| compound | symmetry | case | functional | remark | result |
|---|---|---|---|---|---|
| Hf$_{3}$Se (hafnium selenide) | I$\bar{4}$, No. 82 | (100) surface, film thickness 10.8 Å | r²SCAN | doubtful: it includes the strain energy of another functional's geometry | surface formation energy 1.89 J m-2 |
| W$_{2}$SeTe$_{3}$ | P2$_{1}$/m, No. 11 | two-dimensional (2D) nanosheet, 2-layer | LDA | - | electron affinity 3.84 eV |
| ScAlN$_{2}$ (scandium aluminum nitride) | Pm, No. 6 | neutral V$_{\mathrm{Al}}$ (site 4 of 4), 32 atoms per supercell | PBEsol | doubtful: the moment doesn't fit the electron count, so bands are partly filled on this k-mesh | computed largest gap near E$_{F}$ 1.986 eV; computed E$_{gap}$ (HOMO-LUMO) 0.000 eV |
| TiNb$_{10}$ intermetallic | C2/m, No. 12 | (001) surface, film thickness 18.5 Å | HISS | - | computed bandgap energy 0.00 eV |
| MnAl12 | Im-3 | Li substituting for Mn, 1 in 4 | r2SCAN-L | - | N(E) within ~0.4 eV of E$_{F}$ 0.354 states/eV per atom |
| MgZn7S7Te | P1 | - | HSE06 | - | lattice parameter a 3.926 Å; length of lattice vector b 7.523 Å; c-axis lattice parameter 12.17 Å |
| Hf5Sn3 | P63/mcm | neutral Sn interstitial, 32-atom cell, Hf-rich | PBEsol | doubtful | ΔE$_{f}$ 0.84 eV |
| CdHg3Te4 | P-4m2 | - | PBEsol0 | - | computed largest gap near E$_{F}$ 0.625 eV; computed E$_{gap}$ (HOMO-LUMO) 0.625 eV |